Computed values

Calculations on monoclinic Pb3Zr2TiO9 (Pm) (ε_biax = -1% in the (001) plane) with DFT (PBEsol) yield a lattice constant a of 4.176 Å, a lattice constant b of 4.011 Å, a lattice constant c of 12.32 Å, a density of 8.015 g/cm³, a mean distance to the nearest neighbour of 2.044 Å and a shortest distance from O to its first shell of neighbours of 1.798 Å.
With GFN1-xTB (tight binding), we obtain for orthorhombic Sn2SiGe3 (Imm2) (ε_biax = -1% in the (001) plane) a volume of 26.1 Å³/atom.
Calculations on hexagonal NbRuN2 (P-6) with DFT (PBEsol) yield a volume of 10.8 Å³/atom.
Calculations on tetragonal LaYGa2O6 (P4/mmm) with DFT (PBEsol) yield an electron effective mass of 0.52 m_e.
Calculations on trigonal MoWAl2N4 (P3m1) (uniaxial strain ε = -0.75% along [0001]) with SevenNet-0 (machine-learned potential) yield an energy relative to the unstrained cell of 0.548 meV/atom and a uniaxial stress, positive in tension of -1.988 GPa.
With LAK, we obtain for Si2C3 (I-4m2) (+1.2% uniaxial strain along [001]) a volume of 9.6 Å³/atom.
With DFT (PBE), we obtain for rhombohedral Ge2SiN4 (R3m) (ε_biax = -1.5% in the (0001) plane) an electron effective mass of 0.38 m_e.
Calculations on a 2D slab of BiSbSe2Te with DFT (PBEsol) yield a lattice constant a of 4.127 Å, a lattice constant b of 7.165 Å, a mean distance to the nearest neighbour of 2.862 Å and a height between the outermost atoms of 7.216 Å.